Calculated properties

a-Ge$_{0.22}$Si$_{0.24}$Te$_{0.06}$S$_{0.48}$ / r2SCAN+rVV10 (remark: a learned potential made the glass; this method failed its lab check; its conductivities tend to be low) / k$_{AF}$ (T = 300 K) 0.208 W/m-K / α(300 K) 0.158 mm²/s
a-SiAlO$_x$N$_y$ (Si:Al = 58:42, O:N = 82:18) / r2SCAN+rVV10 (remark: a learned potential made the glass; this method failed its lab check; its conductivities tend to be low) / k$_{AF}$ (T = 300 K) 1.11 W/m-K / α(300 K) 0.542 mm²/s
a-Ta$_{0.52}$Bi$_{0.35}$Ge$_{0.13}$O$_{2.085}$ / r2SCAN+rVV10 (remark: a learned potential made the glass; this method failed its lab check; its conductivities tend to be low) / k$_{AF}$ (T = 300 K) 0.583 W/m-K / α(300 K) 0.273 mm²/s
a-Sn$_{0.6}$Ga$_{0.21}$Al$_{0.19}$O$_{1.8}$ / r2SCAN+rVV10 (remark: a learned potential made the glass; this method failed its lab check; its conductivities tend to be low) / k$_{AF}$ (T = 300 K) 0.844 W/m-K / α(300 K) 0.337 mm²/s
a-As$_{0.3}$Te$_{0.25}$Se$_{0.45}$ / r2SCAN+rVV10 (remark: a learned potential made the glass; this method failed its lab check; its conductivities tend to be low) / k$_{AF}$ (T = 300 K) 0.136 W/m-K / α(300 K) 0.107 mm²/s
a-Si$_{0.62}$Ba$_{0.38}$O$_{1.62}$ / r2SCAN+rVV10 (remark: a learned potential made the glass; this method failed its lab check; its conductivities tend to be low) / k$_{AF}$ (T = 300 K) 0.522 W/m-K / α(300 K) 0.293 mm²/s
a-HfAlO$_x$N$_y$ (Hf:Al = 95:5, O:N = 50:50) / r2SCAN+rVV10 (remark: a learned potential made the glass; this method failed its lab check; its conductivities tend to be low) / k$_{AF}$ (T = 300 K) 0.804 W/m-K / α(300 K) 0.332 mm²/s
amorphous Si41H32C27 at 2.045 g/cm³ / r2SCAN+rVV10 (remark: a learned potential made the glass; the alloy has partly unmixed; this method failed its lab check; its conductivities tend to be low) / k$_{AF}$ (T = 300 K) 0.644 W/m-K / α(300 K) 0.363 mm²/s